Simulation summary

1. isolated neutral Mo–Re diatomic system, most stable electronic state found, E = 0 for the dissociated atoms: scalar-relativistic ωB97M-V (remark: not checked against measurements; lacks spin-orbit coupling, which matters here) potential energy of interaction with the atoms 1.8 Å apart 0.007 eV, potential energy of interaction with the atoms 2 Å apart -1.480 eV
2. HF + Si(OH)$_3$(OP(O)(OH)$_2$) → H$_3$PO$_4$ + SiF(OH)$_3$ (in water), solutes in molecular (undissociated) form, 1 M in pure water, implicit solvation only: LC-ωPBE-D3(BJ)/SMD//B3LYP-D4 (remark: checked against only a few measurements; the continuum hydrates HF too weakly) G(products) − G(reactants) at 25 °C -38.6 kJ/mol